Simulation summary

crystal; symmetry; system; method; remark; result
Ag2SiTe4Zn; I-4, #82; carriers: electrons; a model fitted to full electron-phonon transport (PBEsol, on bands fitted to HSE06's, with spin-orbit coupling); not converged; maximum n-type power factor (direction-averaged, from a model fitted to full matrix elements) 12 μW/(cm K²)
As4Cu3MgO14; P1, #1; -; r²SCAN+U; the magnetic order is undecided; "largest local moment 0.76 μB; spontaneous magnetization 0.04 T; energy of the lowest non-ferromagnetic order relative to the ferromagnetic state -10 meV per magnetic atom"
ZnHPO4·H2O; P-1, #2; -; r²SCAN+rVV10; -; B_0 29 GPa
BiBr2NdO2; P4mm, #99; -; HSE; 4f levels left out; calculated energy gap 3.18 eV